Task: estimate the SCAN result for lithium zinc nitride [P4/nmm] (remark: doubtful: it includes the strain energy of another functional's geometry).
Answer: ΔE relative to the F$\bar{4}$3m configuration 89.53 meV/atom